Computed values

r2SCAN+rVV10 gives the ligand transfer F* + AlCl(CH3)2 → Cl* + AlF(CH3)2, which hands Cl to a top Zr atom (originally bonded to 6 F) on (-111) surface of β-ZrF₄ (surface area of 1.80 nm² per cell) an interatomic Cl-Zr distance in the activated complex (bond made by the reaction) of 2.40 Å, an interatomic Al-F distance in the activated complex (bond made by the reaction) of 1.72 Å, a r(Al-Cl) at the TS, bond broken of 3.48 Å, a r(F-Zr) at the TS, bond broken of 2.22 Å and a lower bound on ν‡, the imaginary frequency at the saddle point of 41 cm^-1. HSE06 on r2SCAN+rVV10 geometries predicts that polar orthorhombic (Pca21) HfO₂ with Gd on 6.25% of the cation sites and compensating vacancies on 1.56% of the O sites (ε_xx = ε_yy = -3% referred to the polar phase's (001) plane, this phase's own lowest-energy orientation, one SQS realization, Hf₃₀Gd₂O₆₃) (remark: not checked against measurements) has a relative energy (polar Pca2_1 film = 0) of -71.7 meV per formula unit. ωB97X-D3(BJ) gives the product complex of the gas-phase abstraction CrO2Cl2 + SiH3 → CrO2Cl + SiH3Cl (doublet) a ΔS with respect to the free reactants at 298 K and 1 bar of -132.6 J/(mol K), a Hirshfeld fragment charge (first reactant) of -0.24 e and an excess of spin-up over spin-down electrons on the first reactant's atoms of 0.99. r²SCAN predicts that a three-coordinated Si dangling-bond site (neighbours: two Si, one O) near the interface of Al-doped HfO₂/SiO₂ on a Si(001) substrate (0.4 Å into the Si from interface 4, the lower (001) face of Si against SiO2, total charge 0, reaction: Si• + H2 → Si-H + H) (remark: one path at one site in one model; an end point may not be fully relaxed; the same calculation in HSE06 missed its lab check) has a total-energy change from separated reactants to separated products of 1.01 eV. r²SCAN predicts that Sc on Hf's site in HfO2 [Pca21] (net spin 1 μB at charge 0 and 0 μB at charge -1) (remark: the same atoms are lower as another defect; from an extrapolated curve; such values missed their lab check) has a lattice relaxation energy in charge state 0, starting from the relaxed structure of charge state -1 of 0.75 eV and an electron–phonon coupling strength (Huang–Rhys factor) in charge state 0, from the geometry of charge state -1 of 24. PBEsol ΔSCF on r2SCAN geometries gives the C_O–Ti_In center in bixbyite In₂O₃ [Ia-3, no. 206] (charge +1, on the In site with 6 O at 2.13 to 2.23 Å, atom: Ti with 1 C at 1.94 Å and 5 O at 2.00 to 2.10 Å, part of the defect) (remark: such values missed their lab check, which had only other elements; less sure, as charge may have moved towards the hole) a Ti 2p core-level binding energy shift relative to substitutional Ti on the In site in charge state +1 of -1.47 eV. r²SCAN gives an In atom (neighbours O at 2.06, 2.07, 2.24, 2.25 and 2.42 Å; H at 1.95 Å; nearest metal In at 3.12 Å; 1.95 Å from the defect) at an O vacancy holding two H (charge +2; as one H on metal and a hydroxyl; the missing O was bonded to 2 In and 2 Zn; nearest metals In at 2.1 Å, In at 2.2 Å, Zn at 2.6 Å, Zn at 3.1 Å and Zn at 3.2 Å) in amorphous In-Ga-Zn-O (In:Ga:Zn = 2:1:3) (remark: not checked against measurements; a learned potential made the glass; without the cell's charged background, about 0.2 eV higher per unit of positive charge; with the core hole its sign may differ) an initial-state indium 1s core-electron binding energy minus its mean value in the film without defects of 0.24 eV and an In 1s BE shift (initial state only, same atom, defective minus pristine) of 0.55 eV. LDA on r2SCAN+rVV10 geometries gives a shorted Hf₀.₅Zr₀.₅O₂-based FeCAP (Pca21 phase, (111) orientation) with Pt(111) electrodes (6 cation planes thick, ordered alloy, fcc Pt strained to fit the film, abrupt single-domain model, polarization counted from cubic fluorite, with 1/2 N added for each outermost cation at its top interface, at the bottom electrode) (remark: the same calculation in r2SCAN+rVV10 missed its lab check; an electrode reconstructed; includes any change in the interface's bonding) an n-type Schottky barrier for P away from the electrode relative to P toward it of -0.02 eV. BEEF-vdW + harmonic transition-state theory on rescaled rev-vdW-DF2 geometries and vibrations gives inward diffusion of N at the Al-terminated γ-TiAl(110) surface (indices of the four-atom cell, 1.5 N atoms/nm², from its most stable site on the surface to that up to 2.15 Å deep) (remark: not checked against measurements) a log₁₀ rate constant (s⁻¹) at 200 °C of -5.0, a log₁₀ rate constant (s⁻¹) at 300 °C of -1.8 and a log₁₀ rate constant (s⁻¹) at 400 °C of 0.4. r²SCAN gives Ge on Y's site next to N on O's site in cubic Y2O3 [Ia-3] (in its lowest form at each charge) (remark: not checked against measurements) a relaxation volume ΔV_rel of the -2 charge state, Fermi energy at the valence band edge of 11.1 Å³, a V_rel (q = -2, E_F = CBM) of 2.4 Å³, a min. slope of formation energy vs. (001) biaxial tensile strain across orientational variants of the defect, q = -2, E_F = VBM of -110 meV/%, a maximum dE_f/dε over defect orientations for biaxial tensile strain in the (001) plane, q = -2, E_F at the VBM of -97 meV/%, a strain sensitivity of the defect formation energy under [110] uniaxial tensile stress, signed minimum over orientations (q = -2, Fermi level at VBM) of -67 meV/% and a max. dE_f/dε over orientations (uniaxial stress ∥ [110], tensile ε > 0, q = -2, E_F = E_VBM) of -12 meV/%. r2SCAN ΔSCF on r2SCAN+rVV10 geometries predicts that a C atom (in C4H11HfO3; bonded to 2 H, O and C; one of 2 alike) of the adsorbed product of the step O-Hf(OEt)3* + H2O → O-Hf(OH)(OEt)2* + EtOH (earlier: Hf(OEt)4 monomer binds at O-H and loses OEt as EtOH) on OH-terminated α-cristobalite SiO₂(101) bearing 4.9 single Si–OH groups per square nanometer (coverage 0.61 × 10¹⁴ cm⁻²) (remark: not checked against measurements; the product may have lower forms) has a core-level C 1s binding-energy shift (relative to C bonded to 2 H, O and C in gaseous Hf(OEt)4) of -0.09 eV. LAK on r2SCAN geometries predicts that a Zn atom (bonded to 3 O and 1 H; to 4 O without the defect; 1.72 Å from the defect) at an O vacancy holding one H (charge +1; as H on metal; the missing O was bonded to 1 Ga and 3 Zn; nearest metals Zn at 1.8 Å, Zn at 1.8 Å, Zn at 2.2 Å, Ga at 2.7 Å and Zn at 3.3 Å) in amorphous In-Ga-Zn oxide (In:Ga:Zn = 1:1:2) (remark: such values missed their lab check; a learned potential made the glass) has a zinc-67 quadrupolar coupling C_Q of 25.4 MHz. optB88-vdW//rev-vdW-DF2 predicts that adsorbed CH₂N → adsorbed HCN + adsorbed H on θ-CuAl₂(101) with Al/Cu termination (remark: not checked against measurements) has a reaction energy at infinite separation of the adsorbed species of 0.47 eV. rev-vdW-DF2 gives an ordered monolayer of the amine C10H6F17N (R-NH2 → RNH2*, R = 1H,1H,2H,2H-perfluorodecyl) on clean monoclinic ZrO₂(001) (areal density 2.48 nm⁻², 2-molecule supercell) (remark: this kind of calculation missed its lab check; such changes were mostly too negative; the surface may rebuild to a lower form; includes a rearrangement of the surface) a ΔΦ (vacuum level shift, no band bending) of -0.79 eV. binary-encounter-Bethe (BEB) theory on G0W0 levels//ωB97X-D3(BJ) gives gaseous Rh(acac)(chd) (name: (acetylacetonato)(1,3-cyclohexadiene)rhodium) (remark: not checked against measurements) a total electron-impact ionization cross section at 50 eV of 37.7 Å², a total electron-impact ionization cross section at 70 eV of 39.8 Å², a total electron-impact ionization cross section at 100 eV of 38.9 Å², a total electron-impact ionization cross section at 200 eV of 31.1 Å², a total electron-impact ionization cross section at 500 eV of 18.4 Å² and a total electron-impact ionization cross section at 1000 eV of 11.2 Å². HSE06 predicts that a Si atom (bonded to 2 O at 1.58 to 1.59 Å and 1 C at 1.83 Å; 2.0 Å from the defect's centre; 1.0 Å into the amorphous SiO2 from the interface at the C face (000-1) of 4H-SiC) at an O vacancy (charge +2; 2.3 Å into the amorphous SiO2 from the interface at the C face (000-1) of 4H-SiC) in a stack of nitrided SiO2 on the polar faces of 4H-SiC (remark: one small model of the interface) has a Si IAO charge (ground state) of 1.64 e. RPBE//r2SCAN+rVV10 predicts that the ligand transfer F* + SiHCl(CH3)2 → H* + SiFCl(CH3)2, which hands H to a top Al atom (originally bonded to 2 O and 2 F) on fluorinated α-phase Al₂O₃(0001) with 10.2 F per square nanometre (surface area of 1.37 nm² per cell) (remark: not checked against measurements; the starting site has a lower form) has an energy of adsorption before the reaction step (negative if bound) of 0.22 eV, a reaction energy at infinite separation of both reactants and products of 0.27 eV, a reaction energy before product desorption, relative to the separated reactants of 0.54 eV and a reaction energy of the product desorption step of -0.27 eV. r2SCAN+rVV10 gives the etch step (*N)2(*NH)Si(NH2) + HF(g) + H2O(g) → (*N)2SiF(NH2)···*NH2 + H2O(g) (HF adding across the Si-N back bond (to *NH), with H2O as the proton's relay) on amorphous Si3N4 with 4.3 NH2 and 4.3 NH per nm² (at the Si that starts bonded to N at 1.71, N at 1.71, N at 1.81 and N at 1.85 Å, 1.16 nm² cell) (remark: one patch of a glass that a learned potential made; one site of one small amorphous model; the surface is metastable, as it has a lower form) a calculated HOMO–LUMO gap of the thin slab before the step, including surface states of 3.74 eV. RPBE//rev-vdW-DF2 gives HI* on Rh(111) at an acac precoverage of 1.9 nm⁻² (1.57 nm² cell, acac: acetylacetonate) (remark: the same calculation in rev-vdW-DF2 missed its lab check on clean surfaces) an E_ads (negative if bound) of 0.15 eV. HISS gives the Al_Ga–V_O center in monoclinic Ga₂O₃ (with the O site 3-coordinated by Ga (⟨d⟩ = 1.91 Å) and the Ga site 6-coordinated by O (⟨d⟩ = 2.00 Å), net spin moment 0 μ_B at q = +2, 1 μ_B at q = +1, q = +2 metastable) (remark: one charge is never the lowest (negative U); the pair isn't bound at some charges) a generalized coordinate change ΔQ, charge states +2/+1 of 7.98 amu^½ Å and a max. atomic displacement, +2/+1 of 0.90 Å. harmonic transition-state theory on RPBE//rev-vdW-DF2 predicts that Al(CH₃)₂F* → Al(CH₃)F* + CH₃* on Al/Ru-terminated RuAl(110) has a log10 of the forward rate coefficient in s⁻¹ at 200 °C of 12.2, a log10 of the forward rate coefficient in s⁻¹ at 300 °C of 12.2, a log10 of the forward rate coefficient in s⁻¹ at 400 °C of 12.2, a log10 of the reverse rate constant in s⁻¹ at 300 °C, per site at unit coverages of 11.7 and a log10 of the fraction of gas-phase collisions with the surface that lead to reaction at 300 °C of -0.1. r2SCAN+rVV10 gives AlN(0001), with NH2 on three in four of the top Al atoms and NH3 on the rest, after adsorbing 8.0 HCl per nm² (1.00 nm² cell) (remark: from a provisional projection; the polar slab has an unscreened field) an initial-state average ICOHP of the back bonds to N left unbroken, for surface Al that gains 1 added Cl neighbours of -5.56 eV and a post-modification mean ICOHP of surviving back bonds to N at surface Al bonded to 1 added Cl of -5.63 eV. r²SCAN gives CoAl [Pm-3m] (under a constant hydrostatic pressure of 4 GPa, in tension along [100], other stresses relaxed, stress and strain counted from the hydrostatic state) (remark: run without spin, though a magnetic state lies lower at the highest stress; past the first instability in r2SCAN) a transverse strain perpendicular to the loading direction and to [010] at 42.5% tensile strain of -10.0 %, a transverse strain perpendicular to the loading direction and to [010] at 45% tensile strain of -10.3 %, a transverse strain perpendicular to the loading direction and to [010] at 47.5% tensile strain of -10.5 %, a transverse strain perpendicular to the loading direction and to [010] at 50% tensile strain of -10.8 %, a transverse strain perpendicular to the loading direction and to [010] at 52.5% tensile strain of -11.0 % and a transverse strain perpendicular to the loading direction and to [010] at 55% tensile strain of -11.2 %. rev-vdW-DF2 predicts that the reaction W(CO)3* → W(CO)2* + CO* on W(110) (remark: this method missed its lab check; only an estimate, as no saddle converged) has an activation energy (E_a) relative to the adsorbed reactant state of 0.57 eV. LAK on r2SCAN geometries predicts that an In atom (bonded to 5 O; 3.93 Å from the defect) at an O vacancy holding one H (charge -1; as H on metal; the missing O was bonded to 3 In and 1 Zn; nearest metals In at 2.0 Å, In at 2.0 Å, Zn at 2.3 Å, In at 2.5 Å and In at 3.7 Å) in amorphous In-Ga-Zn-O (In:Ga:Zn = 5:1:3) (remark: such values missed their lab check, which had only other elements; a learned potential made the glass; it may ionize in a larger cell; metals trap two of the electrons, and in HSE06 such forms are almost never as stable as charge +1) has an indium-115 quadrupolar coupling C_Q of 252 MHz. HSE06 predicts that Znᵢ in rhombohedral LiNbO₃ [R3c, no. 161] (remark: a lower state may be missing; the host's gap is unsure; the guest may have taken a host atom's site; this method missed its lab check) has an E_c − ε(2+/1+) of 0.57 eV. r²SCAN gives diffusion of the interstitial C along the coincidence interface of NiAl(110) with Ta-terminated WC-type TaN(0001) (13:20 supercell match, relative rotation 16.1°, with the strain (1.5% and -0.6%) applied to TaN) (remark: this method missed its lab check; an idealized interface) a defect segregation energy, E_seg, from the NiAl bulk to the boundary (negative for attraction) of -3.01 eV. RPBE//rev-vdW-DF2 gives SiH2Cl2 adsorbed on Si-terminated PtSi(011) (axes b < a < c) precovered with 3.8 CH3 per nm² (in-plane cell area 1.58 nm²) (remark: the same calculation in rev-vdW-DF2 missed its lab check on clean surfaces) an E_ads (negative if bound) of 0.19 eV and an adsorption energy penalty vs. the clean surface (positive = weaker binding) of -0.03 eV. r2SCAN molecular dynamics gives the recoil ejection of H from the surface of H-passivated Ge(111) (one H per top-layer Ge) (1.25 nm² slab at 0 K, outermost H with 1 bond to substrate Ge, launched at 3.255 eV along the outward normal, single run) a H kinetic energy perpendicular to the surface at 2.29 fs of 2.21 eV, a H kinetic energy perpendicular to the surface at 5.38 fs of 0.95 eV, a H kinetic energy perpendicular to the surface at 10.11 fs of 0.43 eV and a H kinetic energy perpendicular to the surface at 15.75 fs of 0.23 eV. r2SCAN ΔSCF on r2SCAN+rVV10 geometries gives an N atom (in C6H16HfN2; bonded to 2 C and Hf) of the adsorbed product of the step O-H* + O-Hf(NEtMe)3* → (O)2Hf(NEtMe)2* + HNEtMe (earlier: Hf(NEtMe)4 binds at O-H and loses NEtMe as HNEtMe) on amorphous InGaZnO₄ with a surface OH density of 6.9 nm⁻² (coverage 0.86 × 10¹⁴ cm⁻²) (remark: its lab check passed, but had no case like this; one small patch, and a learned potential made the glass; the surface is metastable, as it has a lower form; the product may have lower forms) a N 1s BE (vs. E_vac of the adsorbate-free surface, one-point calibration to experiment) of 402.87 eV. r2SCAN+rVV10 predicts that the reaction Si-Si + HBr → Si-Br + H-Si of one molecule with one Si-Si bond in Si₄₀C₄₄H₆₀ model of a-SiC:H at 42 at% H (at one 2.31 Å bond picked as typical, with the attacked Si bonded to 1 H, 2 C and 1 Si, and the leaving Si to 2 C and 2 Si at angles of 103°, 113° and 114° to the bond, at the transition state) (remark: the glass is a bond-switching model; other bonds change too; the highest of 2 saddles) has a wavenumber of the imaginary mode with the remaining glass immobilised of 841 cm^-1, a distance between the attacked and leaving Si atoms of 2.52 Å, a d(Si–Br) between the attacked atom and the Br from the molecule of 2.96 Å, a Br(molecule)–H(transferred) distance of 2.00 Å and a distance between the leaving Si and the transferred H of 2.01 Å. r2SCAN ΔSCF on HSE06 geometries predicts that a Ge atom (bonded to 2 Si at 2.40 to 2.55 Å and 1 Ge at 2.46 Å; 2.0 Å from the defect's centre; 6.3 Å into the Si0.5Ge0.5 from the interface) at a Ge vacancy (charge 0; 4.9 Å into the Si0.5Ge0.5 from the interface) in a stack of pseudomorphic Si₀.₅Ge₀.₅ layer on the Si(001) substrate (remark: atoms' shifts narrowly missed their lab check; one small model of the interface) has a ΔBE (Ge 2p, same atom, with defect minus without) of -0.17 eV.